First-principles data

At the LAK on r²SCAN geometries level, a Ga atom (bonded to 4 O at 1.82 to 1.96 Å) in a-InGaZnO4 (low density, 5.24 g/cc) (pristine structure from quench run 3) (remark: such values missed their lab check; a learned potential made the glass) shows a ⁷¹Ga C_Q of 23.0 MHz.